First-principles data

[DFT-PBEsol] N at an interstitial site of the Σ5 (210)[001] symmetrical tilt boundary in CsCl-structured NiAl, 1 solute atom per 0.73 nm² (remark: not checked against measurements): segregation energy at the most stable site, relative to an interstitial site in bulk NiAl (negative = favourable) = -1.58 eV
[PBEsol on r2SCAN geometries] Au (gold) in Fm-3m, Au-site Li at the energy barrier top for 1/6[11-2] shear on (111) (remark: not checked against measurements): segregation energy at the site closest to the fault plane (negative = bound) = 0.072 eV, ΔE_seg (most favorable site near the fault, negative = segregation favored) = 0.002 eV
[a mean-field microkinetic model on RPBE//rev-vdW-DF2 (worse than guessing on published processes)] thermal ALD of NiSi on Ni/Si-terminated NiSi(111) from NiCp(NO), then SiH3N(CH3)2, doses: 10 Pa for 2 s then 100 Pa for 10 s, with 5 s purges (remark: this model missed its lab check; the model has no sink for the precursor's carbon, so any that stays limits growth; saturation is unsure, as dense layers rebuild the surface; no growth of NiSi, with solid Si3N4 favoured; that may be false, as this functional puts deposition too far uphill): net growth per cycle (GPC) of Ni at 200 °C = 0.00 atoms/nm², net growth per cycle (GPC) of Si at 200 °C = 0.00 atoms/nm²
[r2SCAN+rVV10] adsorbate-free Co (0001) facet, C atom (bonded to H, O and 2 C) of intact adsorbed iPrOH, adsorbate coverage of 1.19 per nm²: length of the C–H bond = 1.10 angstrom, length of the C–O bond = 1.46 angstrom, internuclear distance of the carbon-carbon bond = 1.51 angstrom, perpendicular height above the outermost heavy atom of the adsorbate-free substrate = 3.1 angstrom
[harmonic transition-state theory on rev-vdW-DF2] reaction Cu(hfac)2* → Cu(CF3C(O)CC(CF3)O)(hfac)* + H* on Al-terminated θ-CuAl2(001) precovered with 1.1 hfac per nm², 1.83 nm² cell, hfac: hexafluoroacetylacetonate (remark: this method missed its lab check on clean surfaces' barriers; the surface itself rearranges; the layer rearranges into a higher form than its reference, and a lower one may exist; may be too fast, as any rise to the separated fragments isn't counted): log₁₀ of the forward rate constant kf (s⁻¹) at 200 °C = -11.6, log₁₀ of the forward rate constant kf (s⁻¹) at 300 °C = -7.2, log₁₀ of the forward rate constant kf (s⁻¹) at 400 °C = -4.0, log10 of the reactive sticking probability at 300 °C, assuming no blocking by the layer = 0.0
[optB88-vdW//rev-vdW-DF2] cleavage of adsorbed CH3NH2 into adsorbed CH2NH2 and one H adatom on the Si-terminated (021) face of TiSi2 in the C49 structure (lattice constants ordered a < c < b) (remark: not checked against measurements): ΔE_rxn (species adsorbed separately) = -0.42 eV
[r2SCAN with HSE06 band edges] sellaite (magnesium fluoride), point defect Hf_Mg (remark: an unsure finite-size correction; such peaks were too low in GaN): peak photon energy emitted if hole capture by the +1 charge state is radiative = 4.22 eV
[r2SCAN+rVV10] non-crystalline HfO2 with 6.7 surface OH groups per square nanometer, reaction O-H* + HfCl4 → O-HfCl3* + HCl at a full inhibitor layer of CF3COOH (bound by CF3COOH + OH* → C2O2F3* + H2O; 4.2 per nm²), less one molecule per cell,, in-plane cell area 1.19 nm² (remark: not checked against measurements; one patch of a glass that a learned potential made): ΔE_rxn (separated reactants → separated products) = 0.41 eV
[harmonic transition-state theory on RPBE//rev-vdW-DF2] reaction Ir(MeCp)(chd)* → Ir(MeCp)* + chd* on Ir(211), chd: 1,3-cyclohexadiene (remark: DFT didn't follow the whole path; an earlier saddle may be higher): log₁₀ of the forward rate constant kf (s⁻¹) at 200 °C = 7.3, log₁₀ of the forward rate constant kf (s⁻¹) at 300 °C = 8.3, log₁₀ of the forward rate constant kf (s⁻¹) at 400 °C = 9.0, 300 °C reverse rate constant per site at unit coverages, log10(k/s⁻¹) = -9.5, log₁₀ of the surface reaction probability per collision from the gas phase at 300 °C = 0.0
[transition-state theory on r2SCAN-D4//PBE0-D3(BJ)] gas-phase reaction SiMe3(OMe) + HF → SiMe3F + MeOH (remark: not checked against measurements; the barrier from the reactants' complex may be much higher): decadic logarithm of the rate per molecule (s⁻¹) at T = 200 °C with 100 Pa of the co-reactant = -4.6, decadic logarithm of the rate per molecule (s⁻¹) at T = 300 °C with 100 Pa of the co-reactant = -3.4, decadic logarithm of the rate per molecule (s⁻¹) at T = 400 °C with 100 Pa of the co-reactant = -2.5
[LAK on r2SCAN geometries] a-In-Zn-O (cation ratio In:Zn = 1:3), O atom (bonded to 1 In and 3 Zn; 3.05 Å from the defect) (the lower in coupling of 2 such) at an O vacancy (charge 0; the missing O was bonded to 1 In and 3 Zn; nearest metals Zn at 1.4 Å, Zn at 1.8 Å, In at 2.0 Å, Zn at 2.5 Å and Zn at 3.1 Å) (remark: such values missed their lab check; a learned potential made the glass; the structure isn't a minimum in HSE06): ¹⁷O NMR quadrupolar coupling parameter C_Q = -1.83 MHz
[ωB97M-V//ωB97X-D3(BJ)] breakup of free C2H5I⁻ (a cluster of weakly interacting fragments) into the CH3CHI⁻ anion and neutral H, parent molecule: iodoethane (remark: not checked against measurements): ΔE_diss(0 K) = 4.06 eV
[optB88-vdW//rev-vdW-DF2] decomposition step of surface-bound cyclic C(CH2CH3)CH2CH2CH2CH2 to cyclic C(CH2CH3)CH2CH2CH2CH plus adsorbed H on Mo(110) (remark: not checked against measurements): ΔE_rxn (species adsorbed separately) = -0.79 eV
[DFT-HSE06] nitrogen vacancy (V_N) in the vicinity of the Si3N4/Si(001) interface, at a depth of 0.3 Å in amorphous Si3N4 from interface 1, 3-fold coordinated by Si (remark: one site in one model; a nearby site is lower; a lower state of another sort isn't counted; the carrier is trapped on other atoms nearby; the defect moves or rebonds away from this site; not converged with the cell's size; this method missed its lab check; includes rebonding): vertical trap level ET − EV(Si) for charge +1 → 0 = 0.56 eV, lattice relaxation energy following the vertical +1 → 0 transition = 0.56 eV, mass-weighted atomic displacement on charge capture or emission, ΔQ (+1/0) = 9.8 amu^½ Å
[PBEsol ΔSCF on r2SCAN+rVV10 geometries] α-cristobalite SiO2(101) with 4.9 single silanols per nm², surface O atom (bonded to Si, and to Hf of the adsorbate; 0.2 Å below the adsorbate-free surface's top heavy atom) beside the adsorbed product of the step O-H* + HfCp2Cl2 → O-Hf(C5H5)2Cl* + HCl, coverage 0.61 per nm² (remark: its lab check passed, but had no case like this; the product may have lower forms): O 1s core-electron binding energy (CEBE) from the adsorbate-free substrate's vacuum level on a scale anchored to one measured line = 536.78 eV, O 1s binding energy shift relative to the substrate peak = -1.16 eV
[ωB97M-V/SMD//B3LYP-D4 with 12 explicit outer waters plus a DLPNO-CCSD(T) correction found without them] Zr(OH)4(H2O)2(aq) + H⁺ + HCO3⁻ = Zr(CO3)(OH)2(H2O)3(aq) + H2O, ligand, in any protonation state: carbonate (remark: not checked against measurements, and ωB97M-V/SMD's mean absolute error on binding constants is 1.8 log units): log Keq at 25 °C = 15.4
[HSE06 on r2SCAN geometries] amorphous oxide with a metal composition of In:Ga:Zn = 4:1:1, O vacancy (charge +1; the missing O was bonded to 4 In; nearest metals In at 2.2 Å, In at 2.2 Å, In at 2.3 Å, In at 2.7 Å and In at 3.8 Å) (remark: not checked against measurements; a learned potential made the glass; it may ionize in a larger cell; this form is never the stable one in HSE06): RMS field spread σB of the whole In, Ga and H EPR hyperfine pattern about its center of gravity = 202.8 mT, standard deviation σ of the entire In, Ga and H hyperfine pattern in ESR after removing the nucleus with the largest contribution = 101.5 mT, fractional spin participation ratio in a supercell of approximately 170 atoms = 0.092
[r2SCAN + Boltzmann transport with a constant mean free path] YAgSi in P-62m, cell and coordinates from the r²SCAN meta-GGA (remark: not checked against measurements): transverse orbital magnetoresistance Δρ/ρ at Bλ = 100 T nm (averaged over three axes) = 3.2 %, transverse orbital magnetoresistance Δρ/ρ at Bλ = 1000 T nm (averaged over three axes) = 110 %, orbital contribution to the longitudinal magnetoresistance at Bλ = 100 T nm, averaged over x, y and z = 0.91 %, orbital contribution to the longitudinal magnetoresistance at Bλ = 1000 T nm, averaged over x, y and z = 16 %
[ωB97M-V/SMD//B3LYP-D4] HF-facilitated reaction of water with SiCl3-Cl that breaks the Si–Cl bond in aqueous solution, 3 additional explicit water molecules, 1 M etchant, associative mechanism (remark: this method missed its lab check): relative electronic energy of the pre-reactive complex (separated reactants set to zero) = -16.5 kJ/mol, electronic energy of TS1 (Si–F bond formation and H transfer) relative to the separated reactants = -2.0 kJ/mol, electronic energy of INT1 (adduct) relative to the isolated reactants = -60.8 kJ/mol, electronic energy at the second saddle point (forming Si···O bond) with the separated reactants taken as zero = -42.6 kJ/mol, Eel(INT2, adduct) − Eel(separated reactants) = -73.4 kJ/mol, electronic energy of the third transition state relative to the separated reactants (Si-F breaks and 2 H transfers) = -10.3 kJ/mol
[r2SCAN-D4//ωB97X-D3(BJ)] gas-phase dissociation La(iPrCp)2 → La(iPrCp) + iPrCp (remark: not checked against measurements; a ground state's spin is unsure): bond dissociation energy D_0 = 4.02 eV
[DFT-HSE06] beta-silicon nitride, point defect Ge_N, charge -2, spin 1/2, on the N site with 3 Si at a mean 1.74 Å, about Cs symmetry, nucleus: Si with 4 N at 1.72 to 1.74 Å, 4.54 Å from the atom with the most spin (remark: this charge is never the stable one; the isotropic part lacks core polarization): ²⁹Si A-tensor principal component of least magnitude = -57.4 MHz, median-magnitude eigenvalue of A(²⁹Si) = -57.7 MHz, silicon-29 hyperfine interaction along the principal axis of strongest coupling = -68.2 MHz
[r2SCAN+rVV10] the 180° domain wall on (10-10) in wurtzite Al0.833Y0.167N, the zigzag inversion boundary IDB*, one random arrangement of 216 sites: single-domain lattice parameter a = 3.224 angstrom, c (single domain) = 5.082 angstrom
[r2SCAN ΔSCF on r2SCAN+rVV10 geometries] O(2×2)/Ru(0001) surface with hcp-site O at 1/4 ML coverage, C atom (in CH3; bonded to 3 H, and to Ru of the surface) of the adsorbed product of the step Pt(MeCp)Me3 → Pt(MeCp)Me2* + Me*, adsorbate coverage of 0.99 per nm² (remark: its lab check passed, but had no case like this; the product may have lower forms): binding energy Eb of the carbon 1s level with respect to the Fermi energy after calibration to one experimental line = 282.54 eV
[HSE06 on r2SCAN geometries] amorphous In-Ga-Zn oxide (In:Ga:Zn = 2:1:1), Ga atom (bonded to 4 O; 2.77 Å from the defect) at an O vacancy (charge +2; the missing O was bonded to 1 In, 1 Ga and 2 Zn; nearest metals Zn at 1.9 Å, In at 2.4 Å, Zn at 2.8 Å, Ga at 2.8 Å and Ga at 3.6 Å) (remark: such values missed their lab check; a learned potential made the glass; includes a lasting rearrangement of the glass): NQCC C_Q for Ga-71 = 19.1 MHz
[DFT-r2SCAN] a-In-Ga-O (cation ratio In:Ga = 1:5), O atom (bonded to 3 Ga; 2.85 Å from the defect) at an O vacancy holding one H (charge +1; as H on metal; the missing O was bonded to 3 Ga; nearest metals Ga at 1.9 Å, Ga at 2.1 Å, Ga at 2.3 Å, In at 3.0 Å and Ga at 3.4 Å) (remark: not checked against measurements; a learned potential made the glass; without the cell's charged background, about 0.2 eV higher per unit of positive charge; with the core hole its sign may differ): initial-state O 1s core-level shift (CLS) from the mean O binding energy in the defect-free film = 0.25 eV, ΔEB(O 1s, initial state) with respect to the same site in the defect-free cell = -0.11 eV
[scalar-relativistic CCSD(T)] neutral Sc atom interacting with a neutral As atom in vacuum, head-on approach along the lowest potential curve found, at the stated c.m. energy (remark: not checked against measurements): distance of closest approach at 1 eV = 1.842 angstrom, distance of closest approach at 3 eV = 1.747 angstrom, distance of closest approach at 10 eV = 1.553 angstrom, distance of closest approach at 100 eV = 1.026 angstrom, distance of closest approach at 300 eV = 0.770 angstrom, distance of closest approach at 1000 eV = 0.533 angstrom
[optB88-vdW//rev-vdW-DF2] SiHBr3 adsorbed on the Si-terminated NbSi2(10-12) surface (remark: the same calculation in rev-vdW-DF2 missed its lab check on binding energies; some starts fell apart, so it may be short-lived): harmonic-oscillator adsorption free energy at 10 Pa, 200 °C = 0.70 eV, harmonic-oscillator adsorption free energy at 10 Pa, 300 °C = 0.96 eV, harmonic-oscillator adsorption free energy at 10 Pa, 400 °C = 1.21 eV
[transition-state theory on optB88-vdW//r2SCAN+rVV10] amorphous Al2O3 with 7.2 OH per nm², reaction O-H* + Hf(NMe2)4 → O-Hf(NMe2)3* + HNMe2 (Hf(NMe2)4 = tetrakis(dimethylamido)hafnium) at a full inhibitor layer of acetic acid (bound by AcOH + OH* → C2H3O2* + H2O; 5.4 per nm²), 1.11 nm² cell, gas at 10 Pa (remark: not checked against measurements; one patch of a glass that a learned potential made; the reference layer relaxed to a lower form; the slab has a lower form; with estimated vibrations): Arrhenius activation energy Ea with the adsorbed state as initial state, T = 250 °C = 2.11 eV, log10 of the rate constant from the adsorbed state in s⁻¹ at 250 °C = -7.2, log10 of the reaction probability at 250 °C = -18.7
[r2SCAN with semicore states] amorphous oxide with a metal composition of In:Ga:Zn = 5:1:6, In atom (bonded to 5 O at 2.05 to 2.28 Å), pristine, quenched model 3 (remark: such values missed their lab check, which had only other elements; a learned potential made the glass): ¹¹⁵In NMR quadrupolar coupling parameter C_Q = 134 MHz
[DFT-r2SCAN] InGaZnO4 in the amorphous state, In atom (bonded to 5 O and 1 H; to 6 O without the defect; 1.94 Å from the defect) at an O vacancy holding one H (charge +1; as H on metal; the missing O was bonded to 3 In and 1 Zn; nearest metals Zn at 2.1 Å, In at 2.1 Å, In at 2.6 Å, In at 2.8 Å and Ga at 3.0 Å) (remark: such values missed their lab check, which had only other elements; a learned potential made the glass; the structure isn't a minimum in HSE06): ¹¹⁵In NMR quadrupolar coupling parameter C_Q = -235 MHz, electric-field-gradient (EFG) asymmetry η = 0.83
[RPBE//r2SCAN+rVV10] clean TiN(100) surface, full inhibitor layer of 3-hexyne (bound by hexyne → C6H9* + ½ H2), 1.78 nm² supercell, coverage of 2.8 molecules/nm² (remark: r2SCAN+rVV10 missed its lab check on layers' densities and losses; its electronic state is in doubt): total reaction energy of the layer divided by its number of molecules = 0.82 eV, reaction energy for re-adsorption of the most weakly bound molecule = 1.53 eV
[RPBE on r2SCAN+rVV10 geometries] Ta adatom on freestanding h-BN monolayer with a B vacancy, biaxially stretched by 6% (remark: not checked against measurements): penetration barrier through the sheet from the landing site = 0.08 eV